Calculations on B_i migration in Ti2CN (space group I41/amd, No. 141) (highest-energy TS for 3D migration, B coordination: 1 N + 1 C) with r²SCAN yield a d_min(B-N) of 1.39 Å, a d_min(B-C) of 1.47 Å, a distance from B to the nearest ideal N lattice site of 1.44 Å and a jump length of B of 1.78 Å.